First-principles data

Calculations on GeHg2O4 in Fddd (temperature: 300) with Boltzmann equation in PET-MAD, on a structure that the potential relaxed and DFT didn't yield a MLIP-BTE ⟨κ_lat⟩ at 300 K of 3.02 W m⁻¹ K⁻¹, a largest principal value of the lattice thermal conductivity tensor at 300 K (machine learning interatomic potential, phonon BTE) of 4.83 W m⁻¹ K⁻¹, a ratio of maximum to minimum directional lattice thermal conductivity at 300 K from the Boltzmann transport equation with a machine learning interatomic potential of 3.74, a κ_L,avg (300 K, isotopically pure, BTE, MLIP) of 3.03 W m⁻¹ K⁻¹, a MLIP-BTE average phonon linewidth normalized by frequency at 300 K of 3.2 % and a coherence fraction κ_C/κ_L at 300 K (MLIP, BTE) of 9 %.
With Boltzmann equation in PET-MAD, on a structure that the potential relaxed and DFT didn't, we obtain for Bi5In4Na3O18 in P3 (temperature: 300) a MLIP-BTE ⟨κ_lat⟩ at 300 K of 2.77 W m⁻¹ K⁻¹, a κ_L,avg (300 K, isotopically pure, BTE, MLIP) of 2.77 W m⁻¹ K⁻¹, a MLIP-BTE average phonon linewidth normalized by frequency at 300 K of 3.1 %, a coherence fraction κ_C/κ_L at 300 K (MLIP, BTE) of 15 % and a phonon MFP at 50% of cumulative κ_L at 300 K from the Boltzmann transport equation with an MLIP of 44.8 nm.
With Boltzmann equation in PET-MAD, on a structure that the potential relaxed and DFT didn't, we obtain for AgCoO2 in P63/mmc (temperature: 300) a MLIP-BTE ⟨κ_lat⟩ at 300 K of 75.17 W m⁻¹ K⁻¹, a largest principal value of the lattice thermal conductivity tensor at 300 K (machine learning interatomic potential, phonon BTE) of 94.18 W m⁻¹ K⁻¹, a κ_L along the lowest-κ direction at 300 K (MLIP, BTE) of 37.14 W m⁻¹ K⁻¹, a ratio of maximum to minimum directional lattice thermal conductivity at 300 K from the Boltzmann transport equation with a machine learning interatomic potential of 2.54, a κ_L,avg (300 K, isotopically pure, BTE, MLIP) of 76.53 W m⁻¹ K⁻¹ and a MLIP-BTE average phonon linewidth normalized by frequency at 300 K of 0.4 %.
With Boltzmann equation in PET-MAD, on a structure that the potential relaxed and DFT didn't, we obtain for RbKBe2Sb2 in P-6m2 (temperature: 300, grain: 50) a MLIP-BTE ⟨κ_lat⟩ at 300 K of 5.89 W m⁻¹ K⁻¹, a largest principal value of the lattice thermal conductivity tensor at 300 K (machine learning interatomic potential, phonon BTE) of 8.18 W m⁻¹ K⁻¹, a κ_L along the lowest-κ direction at 300 K (MLIP, BTE) of 1.31 W m⁻¹ K⁻¹, a ratio of maximum to minimum directional lattice thermal conductivity at 300 K from the Boltzmann transport equation with a machine learning interatomic potential of 6.23, a κ_L,avg (300 K, isotopically pure, BTE, MLIP) of 5.96 W m⁻¹ K⁻¹ and a MLIP-BTE average phonon linewidth normalized by frequency at 300 K of 1.0 %.
With Boltzmann equation in PET-MAD, on a structure that the potential relaxed and DFT didn't, we obtain for BiO6Sr2V in Cmc21 (temperature: 300) a MLIP-BTE ⟨κ_lat⟩ at 300 K of 1.74 W m⁻¹ K⁻¹, a largest principal value of the lattice thermal conductivity tensor at 300 K (machine learning interatomic potential, phonon BTE) of 2.75 W m⁻¹ K⁻¹, a κ_L along the lowest-κ direction at 300 K (MLIP, BTE) of 0.94 W m⁻¹ K⁻¹, a ratio of maximum to minimum directional lattice thermal conductivity at 300 K from the Boltzmann transport equation with a machine learning interatomic potential of 2.94, a κ_L,avg (300 K, isotopically pure, BTE, MLIP) of 1.74 W m⁻¹ K⁻¹ and a MLIP-BTE average phonon linewidth normalized by frequency at 300 K of 3.3 %.
With Boltzmann equation in PET-MAD, on a structure that the potential relaxed and DFT didn't, we obtain for AuLa2RbTe4 in Cmcm (temperature: 300) a MLIP-BTE ⟨κ_lat⟩ at 300 K of 0.49 W m⁻¹ K⁻¹, a largest principal value of the lattice thermal conductivity tensor at 300 K (machine learning interatomic potential, phonon BTE) of 0.75 W m⁻¹ K⁻¹, a κ_L along the lowest-κ direction at 300 K (MLIP, BTE) of 0.36 W m⁻¹ K⁻¹, a ratio of maximum to minimum directional lattice thermal conductivity at 300 K from the Boltzmann transport equation with a machine learning interatomic potential of 2.09, a κ_L,avg (300 K, isotopically pure, BTE, MLIP) of 0.49 W m⁻¹ K⁻¹ and a MLIP-BTE average phonon linewidth normalized by frequency at 300 K of 5.3 %.
Calculations on 1T-Se2Zr in P-3m1 (temperature: 300) with Boltzmann equation in PET-MAD, on a structure that the potential relaxed and DFT didn't yield a MLIP-BTE ⟨κ_lat⟩ at 300 K of 7.46 W m⁻¹ K⁻¹, a κ_L,avg (300 K, isotopically pure, BTE, MLIP) of 7.56 W m⁻¹ K⁻¹, a MLIP-BTE average phonon linewidth normalized by frequency at 300 K of 2.2 %, a coherence fraction κ_C/κ_L at 300 K (MLIP, BTE) of 1 %, a Γ_4ph/Γ_total of heat-carrying modes (300 K, BTE, ML potential) of 8 % and a phonon MFP at 50% of cumulative κ_L at 300 K from the Boltzmann transport equation with an MLIP of 60.5 nm.
Calculations on As2HgK4 in R-3m (temperature: 300) with Boltzmann equation in PET-MAD, on a structure that the potential relaxed and DFT didn't yield a MLIP-BTE ⟨κ_lat⟩ at 300 K of 0.94 W m⁻¹ K⁻¹, a largest principal value of the lattice thermal conductivity tensor at 300 K (machine learning interatomic potential, phonon BTE) of 0.97 W m⁻¹ K⁻¹, a κ_L along the lowest-κ direction at 300 K (MLIP, BTE) of 0.92 W m⁻¹ K⁻¹, a ratio of maximum to minimum directional lattice thermal conductivity at 300 K from the Boltzmann transport equation with a machine learning interatomic potential of 1.05, a κ_L,avg (300 K, isotopically pure, BTE, MLIP) of 0.94 W m⁻¹ K⁻¹ and a MLIP-BTE average phonon linewidth normalized by frequency at 300 K of 4.5 %.
With Boltzmann equation in PET-MAD, on a structure that the potential relaxed and DFT didn't, we obtain for Pb2Pt3O8 in R-3m (temperature: 300) a MLIP-BTE ⟨κ_lat⟩ at 300 K of 7.37 W m⁻¹ K⁻¹, a largest principal value of the lattice thermal conductivity tensor at 300 K (machine learning interatomic potential, phonon BTE) of 9.79 W m⁻¹ K⁻¹, a κ_L along the lowest-κ direction at 300 K (MLIP, BTE) of 2.53 W m⁻¹ K⁻¹, a ratio of maximum to minimum directional lattice thermal conductivity at 300 K from the Boltzmann transport equation with a machine learning interatomic potential of 3.87, a κ_L,avg (300 K, isotopically pure, BTE, MLIP) of 7.40 W m⁻¹ K⁻¹ and a MLIP-BTE average phonon linewidth normalized by frequency at 300 K of 1.2 %.
With Boltzmann equation in PET-MAD (on a structure that the potential relaxed and DFT didn't), we obtain for LuN2Nb in P63/mmc (temperature: 300) a MLIP-BTE ⟨κ_lat⟩ at 300 K of 63.20 W m⁻¹ K⁻¹, a largest principal value of the lattice thermal conductivity tensor at 300 K (machine learning interatomic potential, phonon BTE) of 79.70 W m⁻¹ K⁻¹, a κ_L along the lowest-κ direction at 300 K (MLIP, BTE) of 30.4 W m⁻¹ K⁻¹, a ratio of maximum to minimum directional lattice thermal conductivity at 300 K from the Boltzmann transport equation with a machine learning interatomic potential of 2.62, a κ_L,avg (300 K, isotopically pure, BTE, MLIP) of 63.40 W m⁻¹ K⁻¹ and a MLIP-BTE average phonon linewidth normalized by frequency at 300 K of 0.5 %.
With Boltzmann equation in PET-MAD (on a structure that the potential relaxed and DFT didn't), we obtain for As4CaZn in I41/a (temperature: 300) a MLIP-BTE ⟨κ_lat⟩ at 300 K of 0.90 W m⁻¹ K⁻¹, a largest principal value of the lattice thermal conductivity tensor at 300 K (machine learning interatomic potential, phonon BTE) of 1.00 W m⁻¹ K⁻¹, a κ_L along the lowest-κ direction at 300 K (MLIP, BTE) of 0.60 W m⁻¹ K⁻¹, a ratio of maximum to minimum directional lattice thermal conductivity at 300 K from the Boltzmann transport equation with a machine learning interatomic potential of 1.85, a κ_L,avg (300 K, isotopically pure, BTE, MLIP) of 0.90 W m⁻¹ K⁻¹ and a MLIP-BTE average phonon linewidth normalized by frequency at 300 K of 5.3 %.
With Boltzmann equation in PET-MAD, on a structure that the potential relaxed and DFT didn't, we obtain for LuNa2O4Tl in P2/c (temperature: 300) a MLIP-BTE ⟨κ_lat⟩ at 300 K of 3.62 W m⁻¹ K⁻¹, a largest principal value of the lattice thermal conductivity tensor at 300 K (machine learning interatomic potential, phonon BTE) of 4.48 W m⁻¹ K⁻¹, a κ_L along the lowest-κ direction at 300 K (MLIP, BTE) of 3.00 W m⁻¹ K⁻¹, a ratio of maximum to minimum directional lattice thermal conductivity at 300 K from the Boltzmann transport equation with a machine learning interatomic potential of 1.49, a κ_L,avg (300 K, isotopically pure, BTE, MLIP) of 3.63 W m⁻¹ K⁻¹ and a MLIP-BTE average phonon linewidth normalized by frequency at 300 K of 3.0 %.
Calculations on CdBeF4 in I41/a (temperature: 300) with Boltzmann equation in PET-MAD, on a structure that the potential relaxed and DFT didn't yield a MLIP-BTE ⟨κ_lat⟩ at 300 K of 3.48 W m⁻¹ K⁻¹, a largest principal value of the lattice thermal conductivity tensor at 300 K (machine learning interatomic potential, phonon BTE) of 4.08 W m⁻¹ K⁻¹, a κ_L along the lowest-κ direction at 300 K (MLIP, BTE) of 2.30 W m⁻¹ K⁻¹, a ratio of maximum to minimum directional lattice thermal conductivity at 300 K from the Boltzmann transport equation with a machine learning interatomic potential of 1.77, a κ_L,avg (300 K, isotopically pure, BTE, MLIP) of 3.50 W m⁻¹ K⁻¹ and a MLIP-BTE average phonon linewidth normalized by frequency at 300 K of 2.9 %.
Calculations on B2HfO6Yb in R-3 (temperature: 300) with Boltzmann equation in PET-OMat (on a structure that the potential relaxed and DFT didn't) yield a MLIP-BTE ⟨κ_lat⟩ at 300 K of 5.20 W m⁻¹ K⁻¹, a largest principal value of the lattice thermal conductivity tensor at 300 K (machine learning interatomic potential, phonon BTE) of 5.90 W m⁻¹ K⁻¹, a κ_L along the lowest-κ direction at 300 K (MLIP, BTE) of 4.90 W m⁻¹ K⁻¹, a ratio of maximum to minimum directional lattice thermal conductivity at 300 K from the Boltzmann transport equation with a machine learning interatomic potential of 1.21, a κ_L,avg (300 K, isotopically pure, BTE, MLIP) of 5.30 W m⁻¹ K⁻¹ and a MLIP-BTE average phonon linewidth normalized by frequency at 300 K of 2.2 %.
With Boltzmann equation in PET-MAD, on a structure that the potential relaxed and DFT didn't, we obtain for CdSc2Se4 in Fd-3m (temperature: 300, grain: 50) a MLIP-BTE ⟨κ_lat⟩ at 300 K of 4.92 W m⁻¹ K⁻¹, a largest principal value of the lattice thermal conductivity tensor at 300 K (machine learning interatomic potential, phonon BTE) of 4.92 W m⁻¹ K⁻¹, a κ_L along the lowest-κ direction at 300 K (MLIP, BTE) of 4.92 W m⁻¹ K⁻¹, a ratio of maximum to minimum directional lattice thermal conductivity at 300 K from the Boltzmann transport equation with a machine learning interatomic potential of 1.00, a κ_L,avg (300 K, isotopically pure, BTE, MLIP) of 4.98 W m⁻¹ K⁻¹ and a MLIP-BTE average phonon linewidth normalized by frequency at 300 K of 1.5 %.
Calculations on Ba2ZnAs2 in Ibam (temperature: 300) with Boltzmann equation in PET-MAD, on a structure that the potential relaxed and DFT didn't yield a MLIP-BTE ⟨κ_lat⟩ at 300 K of 1.10 W m⁻¹ K⁻¹, a largest principal value of the lattice thermal conductivity tensor at 300 K (machine learning interatomic potential, phonon BTE) of 1.47 W m⁻¹ K⁻¹, a κ_L along the lowest-κ direction at 300 K (MLIP, BTE) of 0.77 W m⁻¹ K⁻¹, a ratio of maximum to minimum directional lattice thermal conductivity at 300 K from the Boltzmann transport equation with a machine learning interatomic potential of 1.90, a κ_L,avg (300 K, isotopically pure, BTE, MLIP) of 1.10 W m⁻¹ K⁻¹ and a MLIP-BTE average phonon linewidth normalized by frequency at 300 K of 3.1 %.